First-principles data

Al2O3, C migration by the vacancy mechanism, θ-phase, on O's site, paired with a vacancy of O, charge -2 by CCSD(T) embedded in RPA+ (remark: At the highest saddle the closed shell isn't the lowest electronic state; The program warned of gap_may_close; A doubles amplitude reaches 0.17, so one determinant may be a poor start; this method missed its lab check) => migration barrier (along [0 1 0]) 4.04 eV
La2O3, Be migration by the vacancy mechanism, hexagonal, on La's site, paired with a vacancy of La, charge -4 by HSE06 (remark: The guest and the vacancy have formal charges of one sign, so they may repel, and be kept together only by the definition; In earlier runs, with structures that HSE06 relaxed itself, its barrier was 0.81 eV, so r2SCAN's may not suit this or the later methods; this method missed its lab check) => migration barrier (within the (0 0 1) plane) 0.67 eV
gallium monoarsenide (GaAs), $\mathrm{V_{Ga}}$-mediated $\mathrm{Fe_{Ga}}$ diffusion, charge state -3, unpaired electrons: 5 by HSE06 => migration barrier (in all three dimensions) 2.01 eV
rock-salt scandium(III) nitride, interstitial Sc ($\mathrm{Sc_{i}}$) diffusion, ion charge: 3, path: the easiest by r2SCAN on a learned potential's paths => migration barrier 1.48 eV
tetragonal strontium titanium trioxide, interstitial Cu ($\mathrm{Cu_{i}}$) diffusion, charge state +1 by RPA+ on r2SCAN's orbitals (remark: this method missed its lab check) => migration barrier (in all three dimensions) 1.18 eV
In$_2$Ca$_6$O [Fm$\bar{3}$m], Ca diffusion via vacancies, path: the easiest by r2SCAN on a learned potential's paths => migration barrier 0.43 eV
MoS2, Cu migration by the interstitial mechanism, bulk 2H, charge +1 by RPA+ on HSE06's orbitals (remark: The program warned of gap_may_close; this method missed its lab check) => migration barrier (within the (0 0 1) plane) 0.35 eV
anatase titanium(IV) oxide [I4$_1$/amd], interstitial Na ($\mathrm{Na_{i}}$) diffusion, charge state +1 by r2SCAN => migration barrier (in all three dimensions) 0.51 eV
aluminium nitride (AlN), interstitial O ($\mathrm{O_{i}}$) diffusion, charge state 0 by HSE06 (remark: r2SCAN's value in the smaller cell, where this and the later corrections are taken, differs from the larger cell's by 0.25 eV; this method missed its lab check) => migration barrier (in all three dimensions) 2.09 eV
Ga$_4$CaO$_7$ [C2/c], interstitial Ca ($\mathrm{Ca_{i}}$) diffusion, ion charge: 2, path: the easiest by r2SCAN on a learned potential's paths => migration barrier 0.89 eV
rhombohedral lithium metatantalate [R3c], interstitial Mn ($\mathrm{Mn_{i}}$) diffusion, charge state +2, unpaired electrons: 5 by HSE06 => migration barrier (in all three dimensions) 2.50 eV
germanium (Ge), interstitial Ni ($\mathrm{Ni_{i}}$) diffusion, charge state 0 by HSE06 => migration barrier (in all three dimensions) 0.31 eV